Computed values

crystal  case  method  remark  ETS relative to the separated reactants [eV]  activation energy from the adsorbed state [eV]  energy of the adsorbed products relative to the separated reactants [eV]  overall reaction energy, separated reactants to separated products [eV]
methylated amorphous SiO2 (a model of SiOCH), with 2.8 Si-CH3 and 1.4 OH per nm²  reaction O-H* + MoO2Cl2 → O-MoO2Cl* + HCl at a full inhibitor layer of acetylacetone (enol) (bound by Hacac + OH* → C5H7O2* + H2O; 0.7 per nm²), 1.45 nm² cell  r2SCAN+rVV10  not checked against measurements; one patch of a glass that a learned potential made; the slab may have a lower form  1.31  1.79  0.34  0.73